Q: What does PBE+SOC give for a 2D sheet of germanium telluride (+1% equibiaxial in-plane strain)?
A: The valence band maximum below the vacuum level is 4.08 eV.

Task: estimate the PBE+D4 result for a 2D sheet of bismuth telluride.
Answer: valence band maximum below the vacuum level 5.37 eV

Q: What does DFT (LDA) give for a 2D sheet of HfSSe?
A: The valence band maximum below the vacuum level is 5.88 eV.

Task: estimate the SCAN result for a 2D sheet of Sn3GeSSe7 (remark: doubtful).
Answer: valence band maximum below the vacuum level 6.17 eV

Q: What does DFT-PBE give for a sheet of PtSSe (remark: doubtful)?
A: The valence band maximum below the vacuum level is 6.33 eV.

Task: estimate the DFT-r2SCAN result for a 2D sheet of Sb2SeTe2 (+1.5% equibiaxial in-plane strain) (remark: doubtful).
Answer: valence band maximum below the vacuum level 5.72 eV

Q: What does HSE06@PBE give for a 2D sheet of stannous sulfate (+0.5% equibiaxial in-plane strain)?
A: The valence band maximum below the vacuum level is 8.70 eV.

Q: What does DFT-PBEsol give for a sheet of GeSe (+2% uniaxial strain in its plane, at right angles to a shortest lattice vector, other dimensions held)?
A: The valence band maximum below the vacuum level is 4.39 eV.